Simulation summary

| Crystal | Symmetry | Case | Functional | Remark | Reorganization energy in charge state 0, from the optimized geometry of charge state -1 [eV] | Huang-Rhys parameter for charge state 0, from the relaxed geometry of charge state -1 | ħΩ (charge 0, 0/-1 configuration coordinate) [meV] | Reorganization energy in charge state -1, from the optimized geometry of charge state 0 [eV] | Huang-Rhys parameter for charge state -1, from the relaxed geometry of charge state 0 | ħΩ (charge -1, 0/-1 configuration coordinate) [meV] |
|---|---|---|---|---|---|---|---|---|---|---|
| monoclinic hafnia | P2$_{1}$/c | Ti incorporated on the Hf sublattice, total spin moment of 0 μB in the 0 charge state and 1 μB in the -1 charge state | DD-r²SCAN | such values missed their lab check | 1.05 | 18 | 53 | 1.08 | 19 | 50 |